DFT results

| Compound | Symmetry | Method | Remark | Hole eff. mass (directional harmonic avg.) [m_0] |
|---|---|---|---|---|
| ordered Sr₀.₅Ca₀.₅SnO₃ | Fm3̄m | GGA-PBE | doubtful | 1.033 |
| YScTa2O8 | P1 | GGA-PBE | - | 1.921 |